First-principles data

bare W(110) surface, ordered monolayer of the sulfonic acid C8H18O3S (R-SO3H → RSO3* + ½ H2, R = octyl), 1-molecule cell, 4.72 molecules/nm² by optB88-vdW on rev-vdW-DF2 geometries (remark: this kind of calculation missed its lab check; such changes were mostly too negative; noisy by about 0.05 eV) → work-function modification Δϕ due to the coating -3.42 eV